Simulation summary

When GaVO4 in C2/m is calculated with HSE12 (remark: doubtful), the conduction-band effective mass is 1.86 mₑ. When RbKLi2Se2 in P4mm (-1.5% biaxial strain in the (110) plane) is calculated with MS1, the average volume per atom is 25.3 A^3/atom. We ran HLE17 on ThCr2Si2-type SrCo2Si2 and found that its calculated energy band gap is 0.00 eV. We ran PET-OMat-S (machine-learned potential) on V2Sn in I4/mmm (+2% (100) biaxial strain) and found that its average volume per atom is 16.3 A^3/atom. When CaCo2SiSb in I4mm is calculated with PBEsol, the E_f is -0.52 eV/atom. When AgSr2LaSe4 in P2/m is calculated with HISS, the calculated minimum direct energy gap is 2.552 eV, the hole eff. mass (directional harmonic avg.) is 0.563 mₑ, the polycrystalline shear modulus in the Voigt-Reuss-Hill approximation is 24.02 GPa, the polycrystalline Young's modulus (Hill) is 62.19 GPa, the Poisson's ratio from the Hill-averaged bulk and shear moduli is 0.295 and the polycrystalline longitudinal sound velocity is 3.937 km s⁻¹. We ran DD-RSH-CAM on ordered Ga0.5Al0.5N in Pmn2_1 and found that its calculated minimum direct energy gap is 4.855 eV. We ran r²SCAN on NaMgSb in F-43m and found that its ρ_calc is 3.368 g/cc, its average distance from each atom to its closest neighbor is 3.003 Å, its cell parameter a is 6.934 Å and its mean distance d_avg of the 4 nearest atoms from the Mg site is 3.003 Å.